Simulation summary

1. the gas-phase dissociative electron attachment e⁻ + CH3CF=CH2 → CH2CFCH2 + H⁻, parent molecule: 2-fluoropropene: r2SCAN-D4//ωB97X-D3(BJ) (remark: not checked against measurements) thermodynamic threshold (T = 0 K) 2.84 eV
2. gas-phase dissociation SiEtCl2 → SiCl2 + C2H5: CCSD(T)//ωB97X-D3(BJ) (remark: not checked against measurements) dissociation energy at 0 K 1.87 eV
3. a-In-Ga-O (cation ratio In:Ga = 1:1), O atom (neighbours Ga at 1.82 Å (which has 4 O), In at 2.11 Å (6 O), In at 2.14 Å (5 O); 3.94 Å from the defect) at interstitial H (charge -1; as H on metal; nearest metals In at 1.8 Å, Ga at 2.3 Å, Ga at 2.9 Å, In at 3.0 Å and Ga at 3.2 Å): HSE06 ΔSCF on r2SCAN geometries (remark: not checked against measurements; a learned potential made the glass; usually not the lowest form at this charge; without the cell's charged background, about 0.2 eV higher per unit of positive charge) ΔE_B(O 1s) with respect to the pristine-film O average -0.29 eV
4. CH3C(CH)NH2 on Rh(111): rev-vdW-DF2 (remark: this method missed its lab check) ΔE_form with CH4, NH3 and H2 gases as the energy reference 1.63 eV
5. 8-cation-layer unsupported (001) slab of anatase TiO2 (space group I41/amd), uncovered surfaces: r2SCAN on r2SCAN+rVV10 geometries (remark: not checked against measurements; these methods wrongly put other TiO2 phases below rutile) total energy referenced to the bulk rutile structure (space group P42/mnm) 219.2 meV per cation, relative energy of the corresponding bulk phase (bulk rutile, P42/mnm, taken as zero) -42.5 meV per cation
6. zinc-blende BP (F-43m), C on B's site, charge +1, no free-carrier scattering, 1e20 defects/cm³: PBEsol (partly with r2SCAN force constants) + T-matrix and Boltzmann transport (remark: the same calculation in r2SCAN missed its lab check on dopants that give free carriers) relative decrease in lattice thermal conductivity κ_L at 300 K 5.9 %, Δ(1/κ) at 300 K 0.13 m K/kW
7. Si–Si bond rupture in aqueous medium with HF as the etching species (silicon represented by the cluster Si(OH)F2–SiH3), with 3 extra explicit water molecules and 1 M etchant, via an associative route other than the lowest route identified: PBE0-D3(BJ)/SMD//B3LYP-D4 (remark: this method missed its lab check) effective activation Gibbs energy at 25 °C (maximum rise above the lowest preceding minimum, reactants included) 97.0 kJ mol⁻¹
8. beta-Ga2O3, C–H defect pair (C_O–H_i), charge 0, spin 1/2, on the O site with 3 Ga at a mean 1.91 Å, about Cs symmetry, nucleus: H with 1 C at 1.08 Å, part of the defect, 1.08 Å from the atom with the most spin: DFT-HSE06 (remark: this charge is never the stable one) eigenvalue of A(¹H) closest to zero -12.0 MHz, median-magnitude eigenvalue of A(¹H) -40.3 MHz, ¹H A-tensor principal component of greatest magnitude -72.4 MHz
9. LaPd (Cmcm): TASK (remark: not checked against measurements) ballistic conductance per unit area across the (111) plane 0.672 ×10¹⁵ S/m², mean ballistic G/A, averaged over all planes 0.623 ×10¹⁵ S/m²
10. aqueous half-reaction [WO(OH)3(H2O)2] + e⁻ ⇌ [W(OH)5(H2O)]⁻: r2SCAN-D4/SMD//B3LYP-D4 with no outer waters and a literature proton hydration energy (remark: the same calculation in ωB97M-V/SMD missed its lab check; the method's mean absolute error on like measurements is 0.26 V) E⁰ vs. standard hydrogen electrode -1.71 V
11. CH2CCH2 adsorbed on Mo/Si-terminated tetragonal MoSi2(110): rev-vdW-DF2 (remark: this method missed its lab check on binding energies) Gibbs adsorption energy within the harmonic approximation at 200 °C and 10 Pa -1.09 eV, Gibbs adsorption energy within the harmonic approximation at 300 °C and 10 Pa -0.81 eV, Gibbs adsorption energy within the harmonic approximation at 400 °C and 10 Pa -0.53 eV
12. Ga(OH)2(H2O)-OZn(OH)(H2O)2 + HF reaction in water (Ga-O cleavage, cluster model of In, Ga, Zn or Sn oxide, e.g. IGZO, ITO), microsolvated by 3 extra waters, 1 mol/L etchant, metal binds the entering ligand first: r2SCAN-D4/SMD//B3LYP-D4 (remark: this method missed its lab check; the change with temperature is unreliable; the metal has fewer neighbors than in many solids, so may react far more easily than its film; the metal may hold too few waters; ωB97M-V's barriers on metals are below measured ones; forms with a further bridge, which can be much lower, were left out) log10 of the pseudo-first-order Eyring rate constant per bond in s⁻¹ at 80 °C and 1 mol/L etchant 8.9